DFT results

crystal & system & method & remark & result \\
\hline
pristine p(2×2)-reconstructed Si(100) with buckled dimers & surface Si atom (bonded to 3 Si, and to Si of the adsorbate; 0.4 Å below the adsorbate-free surface's top heavy atom; one of 2 alike) beside intact adsorbed SiCl2, coverage 0.85 per nm² & HSE06 ΔSCF on r²SCAN+rVV10 geometries & its lab check passed, but had no case like this; at best metastable, as a reacted form is lower & Si 2p3/2 XPS binding energy referred to the vacuum level of the surface before adsorption and calibrated to a single measured peak 104.08 eV; E_B(Si 2p3/2) − E_B(substrate Si 2p3/2) -0.21 eV \\
non-crystalline SiO2 carrying 4.1 OH per nm² of surface & surface Si atom (bonded to 4 O; 1.7 Å below the surface's top heavy atom; one of 7 alike) & PBEsol ΔSCF on r²SCAN+rVV10 geometries & its lab check passed, but had no case like this; one small patch, and a learned potential made the glass; the surface is metastable, as it has a lower form & Si 2p3/2 core-electron binding energy (CEBE) relative to vacuum after calibration to a single measured line 108.63 eV; E_B(Si 2p3/2) − E_B(substrate Si 2p3/2) 0.04 eV \\